Calculated properties

Cs<sub>2</sub>CdGeTe<sub>4</sub> (space group I-42m)
functional: evGW0@PBEsol
calculated lowest direct bandgap: 2.460 eV

WTiSi<sub>2</sub>C<sub>4</sub> (space group P3m1), ordered, space group P3m1, 10% unlike pairs
functional: PBEsol
near-Fermi-level density of states (DOS, window half-width ≈ 0.4 eV): 0.306 states/eV per atom
relative energy vs. the P3m1 ordering with 20% heteroatomic pairs: -1.839 meV atom⁻¹